DFT results

Task: estimate the PBE0-D3(BJ) on r2SCAN+rVV10 geometries result for one H2 molecule in OH-containing amorphous SiO₂ (OH/Si molar ratio 1/6, cell composition Si₃₆O₇₅H₆) (at one cell's bottleneck, in a ring of 10 Si and 10 O atoms, centred 1.65 Å from the nearest atom of the undisturbed glass, closest contact H to H 2.01 Å) (remark: not checked against measurements; the glass is a bond-switching model).
Answer: permeation energy barrier ΔE_perm (top of the easiest pathway through the glass, with the free gas as zero) 0.40 eV and activation energy for diffusion, from the most stable site to the top of the easiest path through the glass 0.54 eV

Q: What does PBE0-D3(BJ) on r2SCAN+rVV10 geometries give for one Kr atom in amorphous HfO₂ network (at one cell's bottleneck, in a ring of 6 Hf and 6 O atoms, centred 0.78 Å from the nearest atom of the undisturbed glass, closest contact Kr to O 2.44 Å) (remark: not checked against measurements; a learned potential made the glass; bonds of the glass change; a lower path may be missing)?
A: The permeation energy barrier ΔE_perm (top of the easiest pathway through the glass, with the free gas as zero) is 6.23 eV and the activation energy for diffusion, from the most stable site to the top of the easiest path through the glass is 3.91 eV.

Q: What does rev-vdW-DF2 on r2SCAN+rVV10 geometries give for one Xe atom in organosilicate glass (SiCOH) with CH2 as a quarter of its bridges (modelled as Si32C16O48H32) (at one cell's bottleneck, in a ring of 8 Si, 2 C and 6 O atoms, centred 1.61 Å from the nearest atom of the undisturbed glass, closest contact Xe to O 2.93 Å) (remark: not checked against measurements; the glass is a bond-switching model)?
A: The permeation energy barrier ΔE_perm (top of the easiest pathway through the glass, with the free gas as zero) is 1.56 eV and the activation energy for diffusion, from the most stable site to the top of the easiest path through the glass is 1.70 eV.

Task: estimate the PBE0-D3(BJ) on r2SCAN+rVV10 geometries result for one N2 molecule in a-SiC:H (42 at.% H, Si₄₀C₄₄H₆₀) (at one cell's bottleneck, centred 1.63 Å from the nearest atom of the undisturbed glass, closest contact N to H 2.06 Å) (remark: not checked against measurements; the glass is a bond-switching model; the top is approximate, as no saddle converged).
Answer: permeation energy barrier ΔE_perm (top of the easiest pathway through the glass, with the free gas as zero) 1.10 eV and activation energy for diffusion, from the most stable site to the top of the easiest path through the glass 1.09 eV

Task: estimate the r2SCAN on r2SCAN+rVV10 geometries result for one Xe atom in amorphous C₉₆H₅₄ (a-C:H, [H] = 36 at.%) (at one cell's bottleneck, centred 1.63 Å from the nearest atom of the undisturbed glass, closest contact Xe to H 2.22 Å) (remark: not checked against measurements; the glass is a bond-switching model).
Answer: permeation energy barrier ΔE_perm (top of the easiest pathway through the glass, with the free gas as zero) 4.12 eV and activation energy for diffusion, from the most stable site to the top of the easiest path through the glass 4.15 eV

Q: What does r2SCAN on r2SCAN+rVV10 geometries give for one He atom in amorphous ZrO₂ network (at one cell's bottleneck, in a ring of 4 Zr and 4 O atoms, centred 1.62 Å from the nearest atom of the undisturbed glass, closest contact He to O 1.90 Å) (remark: not checked against measurements; a learned potential made the glass)?
A: The permeation energy barrier ΔE_perm (top of the easiest pathway through the glass, with the free gas as zero) is 1.62 eV and the activation energy for diffusion, from the most stable site to the top of the easiest path through the glass is 1.39 eV.

Task: estimate the r2SCAN+rVV10 result for one Ar atom in amorphous TiO2 (at one cell's bottleneck, in a ring of 5 Ti and 5 O atoms, centred 1.36 Å from the nearest atom of the undisturbed glass, closest contact Ar to O 2.40 Å) (remark: not checked against measurements; a learned potential made the glass).
Answer: permeation energy barrier ΔE_perm (top of the easiest pathway through the glass, with the free gas as zero) 3.88 eV, activation energy for diffusion, from the most stable site to the top of the easiest path through the glass 2.75 eV and zero-point energy correction to the permeation barrier 0.03 eV

Task: estimate the PBE0-D3(BJ) on r2SCAN+rVV10 geometries result for one CO2 molecule in borophosphosilicate glass (BPSG) with 3 B and 2 P atoms per 14 Si atoms (Si₂₈B₆P₄O₇₅ cell) (remark: not checked against measurements; the glass is a bond-switching model).
Answer: activation energy for permeation, from the gas phase to the top of the easiest path through the glass (median of 5 cells) 0.98 eV and median diffusion activation energy E_D (5 cells, maximum along the most favourable pathway through the glass, measured from the most stable site) 1.36 eV

Task: estimate the rev-vdW-DF2 on r2SCAN+rVV10 geometries result for one H2 molecule in organosilicate glass (SiCOH) with CH3/Si = 1 (Si₂₂C₂₂O₃₃H₆₆ model) (remark: not checked against measurements; the glass is a bond-switching model).
Answer: activation energy for permeation, from the gas phase to the top of the easiest path through the glass (median of 5 cells) 0.13 eV and median diffusion activation energy E_D (5 cells, maximum along the most favourable pathway through the glass, measured from the most stable site) 0.26 eV

Q: What does PBE0-D3(BJ) on r2SCAN+rVV10 geometries give for one HF molecule in amorphous SiO₂ (densified) (at one cell's bottleneck, in a ring of 10 Si and 10 O atoms, centred 1.9 Å from the nearest atom of the undisturbed glass, closest contact H to O 1.55 Å) (remark: not checked against measurements; the glass is a bond-switching model; a lower path may be missing)?
A: The permeation energy barrier ΔE_perm (top of the easiest pathway through the glass, with the free gas as zero) is 0.69 eV and the activation energy for diffusion, from the most stable site to the top of the easiest path through the glass is 0.99 eV.

Task: estimate the PBE0-D3(BJ) on r2SCAN+rVV10 geometries result for one Ne atom in Si₂₇C₁₈O₄₅H₅₄ supercell representing low-k OSG (SiCOH) with 2 terminal methyls per 3 Si (at one cell's bottleneck, centred 1.91 Å from the nearest atom of the undisturbed glass, closest contact Ne to H 2.45 Å) (remark: not checked against measurements; the glass is a bond-switching model; a lower path may be missing).
Answer: permeation energy barrier ΔE_perm (top of the easiest pathway through the glass, with the free gas as zero) 0.04 eV and activation energy for diffusion, from the most stable site to the top of the easiest path through the glass 0.13 eV

Q: What does rev-vdW-DF2 on r2SCAN+rVV10 geometries give for one Ar atom in amorphous Si3N4 (at one cell's bottleneck, in a ring of 7 Si and 7 N atoms, centred 1.15 Å from the nearest atom of the undisturbed glass, closest contact Ar to N 2.51 Å) (remark: not checked against measurements; a learned potential made the glass; bonds of the glass change; a lower path may be missing)?
A: The permeation energy barrier ΔE_perm (top of the easiest pathway through the glass, with the free gas as zero) is 6.97 eV and the activation energy for diffusion, from the most stable site to the top of the easiest path through the glass is 5.76 eV.

Task: estimate the r2SCAN on r2SCAN+rVV10 geometries result for one He atom in amorphous Nb₂O₅ network (at one cell's bottleneck, in a ring of 6 Nb and 6 O atoms, centred 1.99 Å from the nearest atom of the undisturbed glass, closest contact He to O 2.20 Å) (remark: not checked against measurements; a learned potential made the glass).
Answer: permeation energy barrier ΔE_perm (top of the easiest pathway through the glass, with the free gas as zero) 0.63 eV and activation energy for diffusion, from the most stable site to the top of the easiest path through the glass 0.58 eV

Q: What does r2SCAN on r2SCAN+rVV10 geometries give for one He atom in amorphous Al2SiO5 (remark: not checked against measurements; a learned potential made the glass)?
A: The activation energy for permeation, from the gas phase to the top of the easiest path through the glass (median of 5 cells) is 0.98 eV.

Task: estimate the r2SCAN+rVV10 result for one He atom in amorphous Ga₂O₃ network (remark: not checked against measurements; a learned potential made the glass).
Answer: activation energy for permeation, from the gas phase to the top of the easiest path through the glass (median of 5 cells) 1.39 eV, permeation barrier including zero-point energy, from the gas phase to the top of the easiest path through the glass (median over 5 cells) 1.47 eV, median diffusion activation energy E_D (5 cells, maximum along the most favourable pathway through the glass, measured from the most stable site) 1.31 eV and diffusion barrier including zero-point energy, from the lowest-energy site to the top of the easiest path through the glass (median over 5 cells) 1.34 eV

Q: What does PBE0-D3(BJ) on r2SCAN+rVV10 geometries give for one H2 molecule in amorphous TiSi₂O₆ network (remark: not checked against measurements; a learned potential made the glass)?
A: The activation energy for permeation, from the gas phase to the top of the easiest path through the glass (median of 5 cells) is 0.32 eV.

Task: estimate the PBE0-D3(BJ) on r2SCAN+rVV10 geometries result for one Kr atom in amorphous Si₄O₅N₂ network (at one cell's bottleneck, in a ring of 8 Si, 3 N and 5 O atoms, centred 1.86 Å from the nearest atom of the undisturbed glass, closest contact Kr to O 2.57 Å) (remark: not checked against measurements; a learned potential made the glass).
Answer: permeation energy barrier ΔE_perm (top of the easiest pathway through the glass, with the free gas as zero) 1.86 eV and activation energy for diffusion, from the most stable site to the top of the easiest path through the glass 1.82 eV

Q: What does rev-vdW-DF2 on r2SCAN+rVV10 geometries give for one Kr atom in amorphous SiOCN with 11% H (modelled as Si40O40N18C10H14) (at one cell's bottleneck, in a ring of 11 Si, 2 C, 2 N and 7 O atoms, centred 2.29 Å from the nearest atom of the undisturbed glass, closest contact Kr to H 2.47 Å) (remark: not checked against measurements; the glass is a bond-switching model)?
A: The permeation energy barrier ΔE_perm (top of the easiest pathway through the glass, with the free gas as zero) is 0.71 eV and the activation energy for diffusion, from the most stable site to the top of the easiest path through the glass is 1.02 eV.

Q: What does r2SCAN+rVV10 give for one NO molecule in hydrogenated amorphous silicon carbonitride (a-SiCN:H, 39 at.% H, Si₃₆N₂₂C₂₈H₅₄ cell) (at one cell's bottleneck, in a ring of 13 Si, 10 C and 3 N atoms, centred 1.89 Å from the nearest atom of the undisturbed glass, closest contact N to H 2.14 Å) (remark: not checked against measurements; the glass is a bond-switching model; the search can miss sites where the gas takes an electron or reacts)?
A: The permeation energy barrier ΔE_perm (top of the easiest pathway through the glass, with the free gas as zero) is 0.26 eV, the activation energy for diffusion, from the most stable site to the top of the easiest path through the glass is 0.62 eV and the zero-point energy correction to the permeation barrier is 0.04 eV.

Q: What does rev-vdW-DF2 on r2SCAN+rVV10 geometries give for one CH4 molecule in amorphous SiBCN with 8 at.% H (Si₂₈B₂₄N₅₄C₈H₁₀ model) (at one cell's bottleneck, in a ring of 7 Si, 2 B and 9 N atoms, centred 1.58 Å from the nearest atom of the undisturbed glass, closest contact H to H 1.57 Å) (remark: not checked against measurements; the glass is a bond-switching model; for the intact gas, which may also react with the glass)?
A: The permeation energy barrier ΔE_perm (top of the easiest pathway through the glass, with the free gas as zero) is 0.88 eV and the activation energy for diffusion, from the most stable site to the top of the easiest path through the glass is 1.27 eV.

Q: What does r2SCAN+rVV10 give for one NH3 molecule in a-SiOC (9 at.% C, H-free, Si₄₂C₁₀O₆₄ supercell) (at one cell's bottleneck, in a ring of 9 Si, 2 C and 7 O atoms, centred 1.71 Å from the nearest atom of the undisturbed glass, closest contact N to Si 1.90 Å) (remark: not checked against measurements; the glass is a bond-switching model; for the intact gas, which may also react with the glass)?
A: The permeation energy barrier ΔE_perm (top of the easiest pathway through the glass, with the free gas as zero) is 0.38 eV, the activation energy for diffusion, from the most stable site to the top of the easiest path through the glass is 1.72 eV and the zero-point energy correction to the permeation barrier is 0.18 eV.

Q: What does rev-vdW-DF2 on r2SCAN+rVV10 geometries give for one He atom in amorphous HfSiO₄ network (at one cell's bottleneck, in a ring of 3 Hf, 2 Si and 5 O atoms, centred 2.01 Å from the nearest atom of the undisturbed glass, closest contact He to O 2.28 Å) (remark: not checked against measurements; a learned potential made the glass)?
A: The permeation energy barrier ΔE_perm (top of the easiest pathway through the glass, with the free gas as zero) is 0.53 eV and the activation energy for diffusion, from the most stable site to the top of the easiest path through the glass is 0.55 eV.

Task: estimate the PBE0-D3(BJ) on r2SCAN+rVV10 geometries result for one CO2 molecule in a-Si:H with C_H = 10 at.% (simulation cell: H₁₂Si₁₀₈) (remark: not checked against measurements; a learned potential made the glass; for the intact gas, which may also react with the glass; may be too low, as a cell with no path isn't counted).
Answer: barrier to permeation (highest point of the easiest path through the glass, relative to the free gas, median from one cell) 1.35 eV and barrier to diffusion (highest point of the easiest path through the glass, relative to the lowest site, median from one cell) 1.29 eV

Task: estimate the PBE0-D3(BJ) on r2SCAN+rVV10 geometries result for one Ne atom in amorphous Si₂N₂O network (at one cell's bottleneck, in a ring of 5 Si, 4 N and 1 O atoms, centred 1.61 Å from the nearest atom of the undisturbed glass, closest contact Ne to O 2.12 Å) (remark: not checked against measurements; a learned potential made the glass).
Answer: permeation energy barrier ΔE_perm (top of the easiest pathway through the glass, with the free gas as zero) 2.91 eV and activation energy for diffusion, from the most stable site to the top of the easiest path through the glass 2.89 eV

Task: estimate the PBE0-D3(BJ) on r2SCAN+rVV10 geometries result for one H2O molecule in non-crystalline SiOₓ of composition x = 1.75 (Si₄₀O₇₀ cell) (at one cell's bottleneck, in a ring of 7 Si and 6 O atoms, centred 1.98 Å from the nearest atom of the undisturbed glass, closest contact H to O 1.80 Å) (remark: not checked against measurements; the glass is a bond-switching model).
Answer: permeation energy barrier ΔE_perm (top of the easiest pathway through the glass, with the free gas as zero) 0.47 eV and activation energy for diffusion, from the most stable site to the top of the easiest path through the glass 0.96 eV

Q: What does r2SCAN+rVV10 give for one NO molecule in organosilicate glass (SiCOH) with CH3/Si = 1/3 (Si₃₀C₁₀O₅₅H₃₀ model) (at one cell's bottleneck, centred 2.06 Å from the nearest atom of the undisturbed glass, closest contact N to H 2.42 Å) (remark: not checked against measurements; the glass is a bond-switching model; the search can miss sites where the gas takes an electron or reacts; the gas only turns or shifts at the saddle; the top is approximate, as no saddle converged)?
A: The permeation energy barrier ΔE_perm (top of the easiest pathway through the glass, with the free gas as zero) is 0.17 eV, the activation energy for diffusion, from the most stable site to the top of the easiest path through the glass is 0.45 eV and the zero-point energy correction to the permeation barrier is 0.04 eV.